First-principles data

Crystal & Case & Theory & Remark & Result \\
\hline
pair of neutral Sc and Cs atoms in vacuum & lowest state found, referenced to the free atoms & scalar-relativistic LDA & not checked against measurements & interaction energy (1.2 Å apart) 85.26 eV; interaction energy (1.3 Å apart) 59.83 eV; interaction energy (1.4 Å apart) 42.15 eV; interaction energy (1.5 Å apart) 29.31 eV; interaction energy (1.6 Å apart) 20.34 eV; interaction energy (1.8 Å apart) 9.496 eV \\
pair of neutral N and Pt atoms in vacuum & lowest state found, referenced to the free atoms & scalar-relativistic ωB97M-V & not checked against measurements; lacks spin-orbit coupling, which matters here & interaction energy (1.4 Å apart) -0.297 eV; interaction energy (1.5 Å apart) -2.346 eV \\
pair of neutral Ba and Tl atoms in vacuum & lowest state found, referenced to the free atoms & scalar-relativistic ωB97M-V & not checked against measurements; lacks spin-orbit coupling, which matters here & interaction energy (1.2 Å apart) 162.4 eV; interaction energy (1.3 Å apart) 109.7 eV; interaction energy (1.4 Å apart) 75.41 eV; interaction energy (1.5 Å apart) 52.56 eV; interaction energy (1.6 Å apart) 36.99 eV; interaction energy (1.8 Å apart) 18.64 eV \\
isolated neutral Rb–Rb diatomic system & lowest state found, referenced to the free atoms & scalar-relativistic Hartree-Fock & not checked against measurements & interaction energy (0.7 Å apart) 698.1 eV; interaction energy (0.8 Å apart) 444.0 eV; interaction energy (0.9 Å apart) 298.3 eV; interaction energy (1 Å apart) 206.1 eV; interaction energy (1.1 Å apart) 144.4 eV; interaction energy (1.2 Å apart) 103.9 eV \\
an isolated pair of neutral Rb and Re atoms & lowest electronic state found, relative to the separate atoms & scalar-relativistic Hartree-Fock & not checked against measurements; lacks spin-orbit coupling, which matters here & interaction energy (1.8 Å apart) 12.23 eV; interaction energy (2 Å apart) 7.141 eV; interaction energy (2.2 Å apart) 4.640 eV; interaction energy (2.4 Å apart) 3.245 eV; interaction energy (2.6 Å apart) 2.225 eV; interaction energy (2.8 Å apart) 1.491 eV \\
pair of neutral Ar and K atoms in vacuum & lowest state found, referenced to the free atoms & scalar-relativistic r2SCAN & not checked against measurements & interaction energy (2.8 Å apart) 0.236 eV; interaction energy (3 Å apart) 0.130 eV; interaction energy (3.25 Å apart) 0.071 eV; interaction energy (3.5 Å apart) 0.043 eV \\
pair of neutral Si and Br atoms in vacuum & lowest state found, referenced to the free atoms & scalar-relativistic CCSD(T) & not checked against measurements & interaction energy (1.8 Å apart) -1.175 eV; interaction energy (2 Å apart) -3.136 eV \\
pair of neutral Ti and Sr atoms in vacuum & lowest state found, referenced to the free atoms & scalar-relativistic r2SCAN & not checked against measurements; r2SCAN's free Ti atom has a configuration that isn't the lowest in CCSD(T) & interaction energy (0.9 Å apart) 199.9 eV; interaction energy (1 Å apart) 129.1 eV; interaction energy (1.1 Å apart) 84.75 eV; interaction energy (1.2 Å apart) 55.84 eV; interaction energy (1.3 Å apart) 37.16 eV; interaction energy (1.4 Å apart) 24.77 eV \\
pair of neutral Ni and Re atoms in vacuum & lowest state found, referenced to the free atoms & scalar-relativistic PBE0 & not checked against measurements; lacks spin-orbit coupling, which matters here & interaction energy (1.6 Å apart) 5.357 eV; interaction energy (1.8 Å apart) 0.548 eV; interaction energy (2 Å apart) -1.069 eV \\
an isolated pair of neutral Be and Hg atoms & lowest electronic state found, relative to the separate atoms & scalar-relativistic LDA & not checked against measurements & interaction energy (0.45 Å apart) 719.5 eV; interaction energy (0.5 Å apart) 531.1 eV; interaction energy (0.6 Å apart) 307.5 eV; interaction energy (0.7 Å apart) 187.4 eV; interaction energy (0.8 Å apart) 116.0 eV; interaction energy (0.9 Å apart) 72.50 eV \\
isolated neutral Mn–Mn diatomic system & lowest state found, referenced to the free atoms & scalar-relativistic LDA & not checked against measurements & interaction energy (0.5 Å apart) 1066.3 eV; interaction energy (0.6 Å apart) 530.9 eV; interaction energy (0.7 Å apart) 280.2 eV; interaction energy (0.8 Å apart) 155.9 eV; interaction energy (0.9 Å apart) 88.02 eV; interaction energy (1 Å apart) 48.45 eV \\
pair of neutral S and Hg atoms in vacuum & lowest state found, referenced to the free atoms & scalar-relativistic CCSD(T) & not checked against measurements & interaction energy (0.45 Å apart) 2507.8 eV; interaction energy (0.5 Å apart) 1821.2 eV; interaction energy (0.7 Å apart) 615.9 eV; interaction energy (0.8 Å apart) 372.3 eV; interaction energy (0.9 Å apart) 226.9 eV; interaction energy (1 Å apart) 141.0 eV \\
an isolated pair of neutral Sr and La atoms & lowest electronic state found, relative to the separate atoms & scalar-relativistic r2SCAN & not checked against measurements; r2SCAN's free La atom has a configuration that isn't the lowest in CCSD(T) & interaction energy (1.8 Å apart) 14.26 eV; interaction energy (2 Å apart) 6.563 eV; interaction energy (2.2 Å apart) 2.835 eV; interaction energy (2.4 Å apart) 1.092 eV; interaction energy (2.6 Å apart) 0.236 eV; interaction energy (2.8 Å apart) -0.267 eV \\
pair of neutral Ar and Ca atoms in vacuum & lowest state found, referenced to the free atoms & scalar-relativistic Hartree-Fock & not checked against measurements & interaction energy (1.1 Å apart) 71.46 eV; interaction energy (1.2 Å apart) 52.51 eV; interaction energy (1.3 Å apart) 38.34 eV; interaction energy (1.4 Å apart) 28.10 eV; interaction energy (1.5 Å apart) 20.51 eV; interaction energy (1.6 Å apart) 14.86 eV \\
pair of neutral Rb and Bi atoms in vacuum & lowest state found, referenced to the free atoms & scalar-relativistic CCSD(T) & not checked against measurements; lacks spin-orbit coupling, which matters here & interaction energy (1.8 Å apart) 15.71 eV; interaction energy (2 Å apart) 7.934 eV; interaction energy (2.2 Å apart) 4.052 eV; interaction energy (2.4 Å apart) 2.120 eV; interaction energy (2.6 Å apart) 0.855 eV; interaction energy (2.8 Å apart) 0.065 eV \\
pair of neutral Al and Ge atoms in vacuum & lowest state found, referenced to the free atoms & scalar-relativistic LDA & not checked against measurements & interaction energy (0.5 Å apart) 822.2 eV; interaction energy (0.6 Å apart) 479.9 eV; interaction energy (0.7 Å apart) 277.7 eV; interaction energy (0.8 Å apart) 163.2 eV; interaction energy (0.9 Å apart) 99.91 eV; interaction energy (1 Å apart) 63.86 eV \\